Q: What does r2SCAN give for Tl₂FeIF₄ (P4/mmm)?
A: The net magnetic moment μ is 0.00 μB per atom.

Task: estimate the r2SCAN with independent particles and r2SCAN's gap, where absorption reaches 1 per μm result for Na₂LiAs (P6₃/mmc).
Answer: E(α = 1 μm⁻¹) 1.13 eV

Task: estimate the r2SCAN with independent particles and G0W0's gap, at 1550 nm result for KNaB₁₀C₂ (I4mm) (gap: G0W0, wavelength: 1550, thickness: 500).
Answer: n at 1550 nm (for ħω < direct E_g) 2.36 and refractive-index anisotropy Δn at 1550 nm (when below the direct energy gap) 0.065

Task: estimate the r2SCAN result for WAs2Te2 (P3m1).
Answer: electronic dielectric constant 12.92

Task: estimate the PBEsol, harmonic result for TaOsSb (F4̄3m) (element: Sb).
Answer: lowest non-acoustic phonon frequency at Γ using the PBEsol functional (negative values denote imaginary modes) 161 cm^-1, highest Γ-point phonon frequency without LO-TO splitting (PBEsol) 201 cm^-1, min ω_ph(q) over cell-doubling q (PBEsol, < 0 if imaginary) 93 cm^-1, most negative imaginary-mode wavenumber calculated with the PBEsol functional (0 if none) 0 cm^-1, PBEsol highest phonon frequency ω_max 244 cm^-1 and centroid of the PBEsol phonon density of states 157 cm^-1

Q: What does HSE06+D3 give for CuI (P4/nmm)?
A: The net magnetic moment μ is 0.00 μB per atom.

Q: What does r2SCAN give for AcB₆ (Pm3̄m)?
A: The smallest principal plasma frequency ħω_p is 5.86 eV, the integrated solar absorptance A_sol of an optically flat surface is 38 %, the Q_LSP (−ε′/ε″) at 555 nm is 0.00, the R(555 nm) is 10 %, the visible light transmittance of a film 10 nm thick is 85 % and the reflectance difference between polarizations at 555 nm is 0 points.

Task: estimate the the Bethe-Salpeter equation (on r2SCAN's bands, from G0W0's gap) result for MgAl4O7 (R-3) (gap: G0W0).
Answer: calculated optical gap (first bright exciton, based on the G₀W₀ band gap) 7.29 eV

Task: estimate the r2SCAN+rVV10 result for ordered InI₀.₅Br₀.₅ (Amm2).
Answer: CBM effective mass 0.25 m₀

Q: What does r2SCAN give for orthorhombic Cu₂ZnSiSe₄?
A: The ε_∞ (r2SCAN) is 8.03.

Task: estimate the r2SCAN result for YNiPt4 (P-6m2).
Answer: formation energy from the elements -0.67 eV per atom

Task: estimate the r2SCAN result for Zr₆RuSb₂ (P6̄2m) (wavelength: 633, thickness: 10).
Answer: CIELAB b* 4, chroma C* 4, integrated solar absorptance A_sol of an optically flat surface 43 %, visible light transmittance of a film 10 nm thick 24 %, width of the hyperbolic energy window 0.00 eV and reflectance difference between polarizations at 633 nm 2 points